Nb₂CTeSe (P321) by r²SCAN+rVV10 -> net spin moment 0.00 μB/atom
Sr9C28O6 (P-3) by r²SCAN+rVV10 -> volume 12.0 Å3/atom
Ta2MnCo3 (R-3m), (12-32) surface by DFT-r2SCAN -> workfunction 4.08 eV
ScNi3Cu2 (Cmmm) by DFT-r2SCAN -> heat of formation -0.21 eV/atom
Bi₂₃MoSbAs₇Se₂₄ (Cm) by r²SCAN+rVV10 -> volume 29.7 Å3/atom
chromium niobium oxide Cr₂NbO₃ (P4/mmm) by DFT-r2SCAN -> volume 10.9 Å3/atom
GdAg₇HgSn₃Te₄Se₈ (P1) by DFT-r2SCAN -> calculated smallest valence-to-conduction band separation at the same k-point 0.42 eV
Y-W-Ir compound Y₂WIr₃ (R-3m) by DFT-r2SCAN -> compression modulus 201 GPa
potassium nickel boride K₂Ni₉B₆ (R-3c) by DFT-r2SCAN -> volume 11.6 Å3/atom
terbium yttrium gold arsenide TbY₃Au₂As₄ (P6₃/mmc) by DFT-r2SCAN -> volume 23.0 Å3/atom
Zr-Ga-Al compound ZrGaAl₂ (P4/mmm), (221) surface by DFT-PBEsol -> workfunction 4.18 eV
SiSbAs (Pbam) by DFT-r2SCAN -> calculated density 4.51 g/cm3, energy above the lowest-energy combination of other phases 45 meV per atom, atomisation energy per atom 3.40 eV/atom
magnesium iridium oxide Mg₃IrO₆ (R-3) by DFT-HSE06 -> calculated band gap 1.94 eV
Co-Ir compound Co₁₁Ir₂ (R-3m) by DFT-r2SCAN -> volume 11.6 Å3/atom
6H-perovskite Ba₃InRu₂O₉ (10-10) surface by DFT-r2SCAN (remark: may be polar) -> surface energy σ 1.38 J/m^2
Ti3Co4Al8 (Fm-3m) by DFT-r2SCAN -> calculated density 4.91 g/cm3, energy above the lowest-energy combination of other phases -2 meV per atom, atomisation energy per atom 4.63 eV/atom, total density of states (TDOS) at E_F 0.41 per eV per atom